Computed values

Task: estimate the DFT (r2SCAN) result for Mg_Hf-Sc_Hf in monoclinic hafnium oxide (charge -1) (remark: such values missed their lab check).
Answer: O 1s binding energy shift relative to defect-free bulk in the initial-state approximation (single atom 1.2 Å from the defect centre) -0.70 eV, O 1s binding energy shift relative to defect-free bulk in the initial-state approximation (single atom 1.9 Å from the defect centre) 1.79 eV, O 1s binding energy shift relative to defect-free bulk in the initial-state approximation (single atom 2.4 Å from the defect centre) -0.41 eV, O 1s binding energy shift relative to defect-free bulk in the initial-state approximation (single atom 2.7 Å from the defect centre) -0.64 eV, O 1s binding energy shift relative to defect-free bulk in the initial-state approximation (single atom 2.9 Å from the defect centre) -0.35 eV and O 1s binding energy shift from the defect-free crystal in the initial-state approximation, for one atom 3.0 Å from the defect centre (lower value of 2 site types at this distance) -0.58 eV

Task: estimate the DFT (r2SCAN) result for Ga_Mg-V_O in magnesium oxide in Fm-3m, no. 225 (charge +1) (remark: such values missed their lab check).
Answer: O 1s binding-energy shift from the defect-free crystal in the initial-state approximation (average of 4 atoms 2.4 Å from the defect center) 0.74 eV, O 1s binding energy shift from the defect-free crystal in the initial-state approximation, for one atom 3.1 Å from the defect centre (lower value of 2 site types at this distance) 0.48 eV, initial-state chemical shift of the oxygen 1s binding energy, referenced to the perfect lattice, for the atom with the higher value of 2 distinct kinds lying 3.1 Å from the centre of the defect 0.63 eV and O 1s binding-energy shift from the defect-free crystal in the initial-state approximation (average of 4 atoms 3.7 Å from the defect center) 0.52 eV

Q: What does DFT (r2SCAN) give for C_O-Sr_Zr in monoclinic zirconia (charge 0, on the O site with 3 Zr at 2.05 to 2.16 Å) (remark: such values missed their lab check)?
A: The O 1s binding energy shift relative to defect-free bulk in the initial-state approximation (single atom 2.3 Å from the defect centre) is 1.73 eV, the O 1s binding energy shift relative to defect-free bulk in the initial-state approximation (single atom 2.5 Å from the defect centre) is -0.25 eV, the O 1s binding energy shift from the defect-free crystal in the initial-state approximation, for one atom 2.6 Å from the defect centre (lower value of 2 site types at this distance) is -0.55 eV, the initial-state chemical shift of the oxygen 1s binding energy, referenced to the perfect lattice, for the atom with the higher value of 2 distinct kinds lying 2.6 Å from the centre of the defect is 1.57 eV, the O 1s binding energy shift relative to defect-free bulk in the initial-state approximation (single atom 2.9 Å from the defect centre) is 0.23 eV and the O 1s binding energy shift relative to defect-free bulk in the initial-state approximation (single atom 3.0 Å from the defect centre) is 0.13 eV.

Task: estimate the DFT (r2SCAN) result for Ga_Hf-Y_Zr in HZO in Pc, no. 7 (polar orthorhombic phase, Hf and Zr in alternate (001) planes, charge 0) (remark: such values missed their lab check).
Answer: O 1s binding energy shift relative to defect-free bulk in the initial-state approximation (single atom 3.0 Å from the defect centre) -0.31 eV, O 1s binding energy shift relative to defect-free bulk in the initial-state approximation (single atom 3.1 Å from the defect centre) -0.42 eV, O 1s binding energy shift relative to defect-free bulk in the initial-state approximation (single atom 3.2 Å from the defect centre) -0.10 eV, O 1s binding energy shift relative to defect-free bulk in the initial-state approximation (single atom 3.4 Å from the defect centre) 0.26 eV, O 1s binding energy shift from the defect-free crystal in the initial-state approximation, for one atom 3.6 Å from the defect centre (lower value of 2 site types at this distance) -0.44 eV and initial-state chemical shift of the oxygen 1s binding energy, referenced to the perfect lattice, for the atom with the higher value of 2 distinct kinds lying 3.6 Å from the centre of the defect 0.15 eV

Q: What does DFT (r2SCAN) give for Zr_La-V_O in hexagonal lanthanum oxide in P-3m1, no. 164 (charge +1, on the O site with 6 La at 2.73 Å) (remark: such values missed their lab check)?
A: The O 1s binding energy shift relative to defect-free bulk in the initial-state approximation (single atom 2.1 Å from the defect centre) is 0.38 eV, the O 1s binding energy shift relative to defect-free bulk in the initial-state approximation (single atom 2.2 Å from the defect centre) is 0.49 eV, the O 1s binding energy shift relative to defect-free bulk in the initial-state approximation (single atom 2.6 Å from the defect centre) is 0.28 eV, the O 1s binding energy shift relative to defect-free bulk in the initial-state approximation (single atom 3.2 Å from the defect centre) is 0.31 eV, the O 1s binding energy shift relative to defect-free bulk in the initial-state approximation (single atom 3.3 Å from the defect centre) is 0.03 eV and the O 1s binding energy shift from the defect-free crystal in the initial-state approximation, for one atom 3.4 Å from the defect centre (lower value of 2 site types at this distance) is 0.00 eV.

Task: estimate the DFT (r2SCAN) result for Bi_Y in cubic yttrium oxide (charge -2, on the Y site with 6 O at 2.25 to 2.33 Å) (remark: such values missed their lab check).
Answer: O 1s binding energy shift relative to defect-free bulk in the initial-state approximation (single atom 3.7 Å from the defect centre) -0.48 eV and O 1s binding energy shift relative to defect-free bulk in the initial-state approximation (single atom 3.9 Å from the defect centre) -0.58 eV

Q: What does DFT (r2SCAN) give for Mg_Ti-V_O in rutile titanium dioxide (charge 0) (remark: such values missed their lab check)?
A: The O 1s binding energy shift relative to defect-free bulk in the initial-state approximation (single atom 2.0 Å from the defect centre) is -0.22 eV, the O 1s binding-energy shift from the defect-free crystal in the initial-state approximation (average of 2 atoms 2.2 Å from the defect center) is -0.20 eV, the O 1s binding energy shift relative to defect-free bulk in the initial-state approximation (single atom 2.3 Å from the defect centre) is -0.27 eV, the initial-state ΔBE(O 1s) w.r.t. perfect crystal (one atom at r = 3.0 Å from defect center, 3rd highest value of 3 site types at this r) is -0.33 eV, the ΔEB(O 1s) relative to the perfect crystal (initial state, mean of 3 atoms 3.0 Å from the defect centre, 2nd highest value among 3 kinds of site there) is 0.01 eV and the initial-state ΔEB(O 1s), defective minus perfect crystal, for a single atom 3.0 Å from the defect centre (highest signed value of 3 site types there) is 0.05 eV.

Task: estimate the DFT (r2SCAN) result for Cl_O-Li_Ga in β-gallium oxide (charge -1, on the Ga site with 4 O at 1.84 to 1.87 Å and the O site with 3 Ga at 1.84 to 1.94 Å) (remark: such values missed their lab check).
Answer: average initial-state O 1s core-level shift (CLS, binding-energy scale) from pristine bulk for 2 atoms in the shell 2.2 Å from the defect center, lower in value of the shell's 2 environments -1.77 eV, initial-state chemical shift of the oxygen 1s binding energy, referenced to the perfect lattice, for the atom with the higher value of 2 distinct kinds lying 2.2 Å from the centre of the defect -1.37 eV, O 1s binding-energy shift from the defect-free crystal in the initial-state approximation (average of 2 atoms 3.1 Å from the defect center) -0.41 eV, initial-state ΔBE(O 1s) w.r.t. perfect crystal (one atom at r = 3.9 Å from defect center, 3rd highest value of 3 site types at this r) -0.45 eV, ΔEB(O 1s) relative to the perfect crystal (initial state, mean of 2 atoms 3.9 Å from the defect centre, 2nd highest value among 3 kinds of site there) -0.34 eV and initial-state ΔEB(O 1s), defective minus perfect crystal, for a single atom 3.9 Å from the defect centre (highest signed value of 3 site types there) 0.01 eV

Task: estimate the DFT (r2SCAN) result for a vacancy of O next to a vacancy of Sc in cubic Sc2O3 in Ia-3 (charge -3, on the Sc site with 6 O at 2.12 Å) (remark: such values missed their lab check).
Answer: O 1s binding-energy shift from the defect-free crystal in the initial-state approximation (average of 2 atoms 2.4 Å from the defect center) -1.29 eV, O 1s binding-energy shift from the defect-free crystal in the initial-state approximation (average of 2 atoms 2.8 Å from the defect center) -1.31 eV, O 1s binding energy shift relative to defect-free bulk in the initial-state approximation (single atom 3.2 Å from the defect centre) -0.54 eV, O 1s binding energy shift relative to defect-free bulk in the initial-state approximation (single atom 3.3 Å from the defect centre) -0.64 eV, O 1s binding energy shift from the defect-free crystal in the initial-state approximation, for one atom 3.4 Å from the defect centre (lower value of 2 site types at this distance) -1.31 eV and initial-state chemical shift of the oxygen 1s binding energy, referenced to the perfect lattice, for the atom with the higher value of 2 distinct kinds lying 3.4 Å from the centre of the defect -0.60 eV

Q: What does DFT (r2SCAN) give for Y_Ge-H_i in quartz-type germanium dioxide (charge 0) (remark: such values missed their lab check)?
A: The initial-state ΔEB(O 1s), defective minus perfect crystal, for a single atom 3.1 Å from the defect centre (highest signed value of 3 site types there) is 0.36 eV, the O 1s binding energy shift relative to defect-free bulk in the initial-state approximation (single atom 3.2 Å from the defect centre) is -0.06 eV, the Ge 2p binding energy shift relative to defect-free bulk in the initial-state approximation (single atom 3.2 Å from the defect centre) is -0.53 eV, the O 1s binding energy shift relative to defect-free bulk in the initial-state approximation (single atom 3.5 Å from the defect centre) is 0.05 eV, the Ge 2p binding energy shift relative to defect-free bulk in the initial-state approximation (single atom 3.6 Å from the defect centre) is -0.50 eV and the O 1s binding energy shift relative to defect-free bulk in the initial-state approximation (single atom 3.7 Å from the defect centre) is 0.22 eV.

Task: estimate the DFT (r2SCAN) result for La_Hf-Si_Hf in hafnium silicate in I4_1/amd, no. 141 (charge -1) (remark: such values missed their lab check).
Answer: O 1s binding energy shift from the defect-free crystal in the initial-state approximation, for one atom 1.3 Å from the defect centre (lower value of 2 site types at this distance) 0.05 eV, initial-state chemical shift of the oxygen 1s binding energy, referenced to the perfect lattice, for the atom with the higher value of 2 distinct kinds lying 1.3 Å from the centre of the defect 0.23 eV, O 1s binding energy shift relative to defect-free bulk in the initial-state approximation (single atom 2.5 Å from the defect centre) 0.71 eV, O 1s binding energy shift relative to defect-free bulk in the initial-state approximation (single atom 2.7 Å from the defect centre) -0.69 eV, O 1s binding energy shift relative to defect-free bulk in the initial-state approximation (single atom 2.9 Å from the defect centre) -1.33 eV and O 1s binding energy shift relative to defect-free bulk in the initial-state approximation (single atom 3.0 Å from the defect centre) -0.72 eV

Task: estimate the DFT (r2SCAN) result for Ca on Al's site next to La on Al's site in alpha-Al2O3 in R-3c (charge -1) (remark: such values missed their lab check).
Answer: O 1s binding energy shift relative to defect-free bulk in the initial-state approximation (single atom 4.1 Å from the defect centre) -0.72 eV

Task: estimate the DFT (r2SCAN) result for Na_Sr-H_i in tetragonal strontium titanate (charge 0) (remark: such values missed their lab check).
Answer: O 1s binding energy shift relative to defect-free bulk in the initial-state approximation (single atom 1.9 Å from the defect centre) 1.22 eV, average initial-state O 1s core-level shift (CLS, binding-energy scale) from pristine bulk for 2 atoms in the shell 2.6 Å from the defect center, lower in value of the shell's 2 environments 0.06 eV, initial-state chemical shift of the oxygen 1s binding energy, referenced to the perfect lattice, for the atom with the higher value of 2 distinct kinds lying 2.6 Å from the centre of the defect 0.15 eV, O 1s binding energy shift relative to defect-free bulk in the initial-state approximation (single atom 2.7 Å from the defect centre) -0.01 eV, O 1s binding-energy shift from the defect-free crystal in the initial-state approximation (average of 2 atoms 3.0 Å from the defect center) 0.04 eV and O 1s binding energy shift relative to defect-free bulk in the initial-state approximation (single atom 3.1 Å from the defect centre) 0.03 eV